DFT results

low-density amorphous InGaZnO₄ (5.53 g/cm³), O atom (bonded to 1 In, 1 Ga and 1 Zn; 2.71 Å from the defect) at an O vacancy holding one H (charge +1; as H on metal; the missing O was bonded to 1 In, 1 Ga and 2 Zn; nearest metals Ga at 1.9 Å, Zn at 2.0 Å, In at 2.3 Å, Zn at 2.6 Å and Ga at 3.5 Å)
functional: HSE06 on r²SCAN geometries
remark: such values missed their lab check; a learned potential made the glass
¹⁷O quadrupolar coupling constant C_Q: 6.07 MHz

amorphous 2:1:2 indium-gallium-zinc oxide, O atom (bonded to 2 In and 1 Zn; to 2 In and 2 Zn without the defect; 1.46 Å from the defect) at interstitial H (charge -1; as a hydroxyl; nearest metals Zn at 2.3 Å, Zn at 2.4 Å, In at 2.5 Å, In at 2.7 Å and In at 3.3 Å)
functional: LAK on r²SCAN geometries
remark: such values missed their lab check; a learned potential made the glass; metals trap two of the electrons, and in HSE06 such forms are almost never as stable as charge +1; includes a lasting rearrangement of the glass
¹⁷O quadrupolar coupling constant C_Q: 2.97 MHz

amorphous 5:1:3 indium-gallium-zinc oxide, O atom (bonded to 1 In and 2 Ga at 1.85 to 2.20 Å), quenched sample no. 2, free of defects
functional: LAK on r²SCAN geometries
remark: such values missed their lab check; a learned potential made the glass
¹⁷O quadrupolar coupling constant C_Q: 4.59 MHz

a-In-Zn-O (cation ratio In:Zn = 1:1), O atom (bonded to 2 In and 2 Zn; 3.32 Å from the defect) at interstitial H (charge -1; as a hydroxyl; nearest metals Zn at 2.4 Å, Zn at 2.4 Å, Zn at 2.5 Å, In at 2.7 Å and In at 3.0 Å)
functional: LAK on r²SCAN geometries
remark: such values missed their lab check; a learned potential made the glass; it may ionize in a larger cell; metals trap two of the electrons, and in HSE06 such forms are almost never as stable as charge +1
¹⁷O quadrupolar coupling constant C_Q: 2.98 MHz